Calculations on V_O defect in the interface region of a-Y$_{2}$O$_{3}$ on a-SiO$_{2}$ (at a depth of 4.3 Å in amorphous Y$_{2}$O$_{3}$ from interface 1, 3-fold coordinated by Y) with hybrid DFT (HSE06) (remark: one site in one model; a lower structure may be missing; this method missed its lab check) yield a transition level above valence band of amorphous Y2O3 (+2/+1) of 3.73 eV, a transition level below conduction band of amorphous Y2O3 (+2/+1) of 1.42 eV, a transition level above valence band of amorphous SiO2 (+2/+1) of 5.31 eV and a transition level below conduction band of amorphous SiO2 (+2/+1) of 2.16 eV.